{"compound": "Sn on Ga's site with added H near the interface of amorphous Al2O3 on β-Ga2O3(-201)", "system": "interface 1, 0.5 Å deep in β-Ga2O3", "method": "HSE06", "remark": "one site in one model", "total spin magnetic moment (q = +1) [μ_B]": 1, "max. Hirshfeld spin per atom (Sn, q = +1) [μ_B]": 0.36}